Calculated properties

LiCaTa2O6F [Imma] by r2SCAN → distance to the next valence band 0.00 eV
C14H10O5 [C2/c] by r²SCAN+rVV10 → mean Bader basin volume (C) 9.9 Å³, mean Bader basin volume (H) 5.3 Å³, mean Bader basin volume (O) 16.5 Å³
Pd2Pt8Ge [C2/m] by r2SCAN → plasma frequency 3.40 eV, rms Fermi velocity 2.54 ×10⁵ m/s, resistivity times mean free path 12.5 ×10⁻¹⁶ Ω m², lowest plasma frequency 3.18 eV, highest plasma frequency 3.54 eV, resistivity times mean free path along best axis 11.2 ×10⁻¹⁶ Ω m²
LiCoSe2 [P-3m1] by r2SCAN → distance to the next valence band 0.18 eV
LaPd4P2 [P42/mnm] by r2SCAN → permittivity at 633 nm (ε1) -0.60, permittivity at 633 nm (ε2) 14
EuAgSb [P63/mmc] by r²SCAN+rVV10 → resistivity times mean free path along worst axis 165 ×10⁻¹⁶ Ω m², spin polarisation of current 100 %
C6H12MnN8O2 [C2/c] by r²SCAN+rVV10 → nearest neighbours (O–H) 0.98 Å, nearest neighbours (C–H) 1.09 Å, nearest neighbours (N–N) 1.17 Å, nearest neighbours (C–N) 1.33 Å, nearest neighbours (Mn–O) 2.12 Å
Cs3TlCe2Se6 [C2/m] by HSE06 → calculated band gap 1.22 eV
Zn2In2Se5 [R3m] by r²SCAN+rVV10 → band centre from the valence band top (filled shells, Se 4p) -3.19 eV
CuSbTe [Pnma] by r²SCAN+rVV10 → colour CIELAB (L*) 71, colour CIELAB (a*) 4, colour CIELAB (b*) -3, colour CIELAB (C*) 5
Cs3Ge2Cl9 [P3m1] by r²SCAN+rVV10 → hole mass (in the ab plane) 1.6 m_e, hole mass (along c) 10 m_e
Zr6FeSb2 [P-62m] by r2SCAN → net magnetic moment 0.00 μB per atom
Ag2MgSnS4 [I-4] by GW (G0W0 from r²SCAN) → calculated least direct gap 2.07 eV, quasiparticle weight at valence top 0.76, quasiparticle weight at conduction bottom 0.79, calculated band gap with spin-orbit coupling 2.06 eV, calculated least direct gap with spin-orbit coupling 2.06 eV
KErTe2 [R-3m] by r²SCAN+rVV10 shifted to the HSE06 gap → refractive index at long wavelengths 2.47, electronic permittivity 6.13, refractive index at 589 nm 2.73, birefringence at long wavelengths 0.163, birefringence at 589 nm 0.277, onset of direct absorption at 1 per μm 3.08 eV
SrCo2GeN [Cmcm] by r2SCAN → states at the Fermi level per eV per atom of its element (Sr 4d) 0.16, states at the Fermi level per eV per atom of its element (Co 3d) 0.61, states at the Fermi level per eV per atom of its element (Ge 4s) 0.024, states at the Fermi level per eV per atom of its element (Ge 4p) 0.14, states at the Fermi level per eV per atom of its element (N 2p) 0.19
TmAgSn [P-62m] by r2SCAN → wavelength (dip in reflectance) 630 nm, reflectance (dip in reflectance) 48 %